First-principles data

MnCu₄In (P6₃mc), (101̄0) surface, 8.4 Å film by PBEsol -> specific surface energy 1.5 J m-2
Zr₂Al₃ (Fdd2), (100) surface, 9.6 Å film by HSE06 (remark: doubtful: it includes the strain energy of another functional's geometry) -> specific surface energy 1.9 J m-2
Hf₄InC₂Sb (P6̄m2), (112̄0) surface, 6.7 Å film by PBEsol -> specific surface energy 2.1 J m-2
PdNi₃ (R3̄m), (112̄0) surface, 7.7 Å film by LDA (remark: doubtful: it includes the strain energy of another functional's geometry) -> specific surface energy 2.7 J m-2
YbHg (Pm3̄m), (110) surface, 10.4 Å film by r2SCAN -> specific surface energy 0.9 J m-2
WPt2Ge3 (Pmc21), (010) surface, 9.3 Å film by PET-OMAD-S (machine-learned potential) -> specific surface energy 2.1 J m-2
Co₃Pd₂Ni₃ (R3m), (112̄0) surface, 6.4 Å film by N12 (remark: doubtful: it includes the strain energy of another functional's geometry) -> specific surface energy 2.1 J m-2
Ag4TeO5 (I4/m), (001) surface, 5.9 Å film by r2SCAN -> specific surface energy 0.8 J m-2
V₃C₂ (Cmcm), (010) surface, 9.3 Å film by HSE06 (remark: doubtful: it includes the strain energy of another functional's geometry) -> specific surface energy 4.1 J m-2
NiAlNO (P4/nmm), (100) surface, 7.1 Å film by LDA (remark: doubtful: it includes the strain energy of another functional's geometry) -> specific surface energy 1.1 J m-2
Ta₂RuFe₃ (P6₃/mmc), (101̄0) surface, 4.1 Å film by MACE-MPA-0 (machine-learned potential) -> specific surface energy 2.6 J m-2
TaPd (P4/mmm), (110) surface, 11.8 Å film by SevenNet-0 (machine-learned potential) -> specific surface energy 1.7 J m-2
Zr₂MoN₃ (C2/m), (100) surface, 17.1 Å film by HSE06 (remark: doubtful: it includes the strain energy of another functional's geometry) -> specific surface energy 2.6 J m-2
TlHfSe₂Cl (P2₁/m), (100) surface, 8.2 Å film by WC (remark: doubtful: it includes the strain energy of another functional's geometry) -> specific surface energy 0.1 J m-2
K₂NbCl₆ (potassium hexachloroniobate(IV)) (P3̄m1), (0001) surface, 11.3 Å film by HISS+SOC (remark: doubtful: it includes the strain energy of another functional's geometry) -> specific surface energy 0.0 J m-2
Pb₃O₄ (lead(II,IV) oxide) (Pbam), (100) surface, 13.6 Å film by HSE06 -> specific surface energy 0.2 J m-2